{"compound": "Si2N2O", "space_group": "Cmc21", "system": "B on Si's site, charge 0, spin 1/2, about C1 symmetry, nucleus: N with 1 B at 1.56 Å and 2 Si at 1.72 Å, 2.6 Å from the atom with the most spin", "method": "hybrid DFT (HSE06)", "isotropic hyperfine parameter A_iso of ¹⁴N [MHz]": 1.40, "dipolar hyperfine coupling T of ¹⁴N (A∥ = A_iso + 2T) [MHz]": 2.58, "¹⁴N NQCC [MHz]": -2.06, "quadrupolar asymmetry parameter ηQ": 0.24, "Voronoi spin population of the atom [electrons]": 0.046, "PAW-sphere s spin population of the atom [electrons]": 0.001}
{"compound": "beta-Si3N4", "space_group": "P63/m", "system": "Mg on Si's site next to interstitial H, charge 0, spin 1/2, about Cs symmetry, nucleus: N with 2 Si at 1.73 to 1.74 Å and 1 Mg at 1.94 Å, with the most spin", "method": "hybrid DFT (HSE06)", "isotropic hyperfine parameter A_iso of ¹⁴N [MHz]": 22.9, "dipolar hyperfine coupling T of ¹⁴N (A∥ = A_iso + 2T) [MHz]": 35.2, "¹⁴N NQCC [MHz]": 4.87, "quadrupolar asymmetry parameter ηQ": 0.73, "Voronoi spin population of the atom [electrons]": 0.720, "PAW-sphere s spin population of the atom [electrons]": 0.017}
{"compound": "GaN (gallium mononitride)", "system": "Fe_Ga–v_N center, charge +2, spin 2, about Cs symmetry, nucleus: N with 3 Ga at 1.92 to 1.96 Å and 1 Fe at 1.93 Å, 1.93 Å from the atom with the most spin", "method": "hybrid DFT (HSE06)", "isotropic hyperfine parameter A_iso of ¹⁴N [MHz]": 3.40, "dipolar hyperfine coupling T of ¹⁴N (A∥ = A_iso + 2T) [MHz]": 0.70, "¹⁴N NQCC [MHz]": -0.88, "quadrupolar asymmetry parameter ηQ": 0.33, "Voronoi spin population of the atom [electrons]": 0.120, "PAW-sphere s spin population of the atom [electrons]": 0.005}
{"compound": "AlN (aluminium nitride)", "system": "N_Al, charge -3, spin 1/2, about C1 symmetry, nucleus: N with 4 Al at 1.80 to 2.10 Å, 2.83 Å from the atom with the most spin", "method": "r2SCAN on HSE06 geometries", "remark": "in a test radical the isotropic part was over 25% off the all-electron value", "isotropic hyperfine parameter A_iso of ¹⁴N [MHz]": 4.85, "dipolar hyperfine coupling T of ¹⁴N (A∥ = A_iso + 2T) [MHz]": 1.22}
{"compound": "h-boron nitride", "system": "v_N, at the measured lattice, charge 0, spin 1/2, about Cs symmetry, nucleus: N with 3 B at 1.44 to 1.45 Å, 3.94 Å from the atom with the most spin, mean of 2 alike", "method": "r2SCAN on HSE06 geometries", "remark": "in a test radical the isotropic part was over 25% off the all-electron value", "isotropic hyperfine parameter A_iso of ¹⁴N [MHz]": 0.84, "dipolar hyperfine coupling T of ¹⁴N (A∥ = A_iso + 2T) [MHz]": 0.28}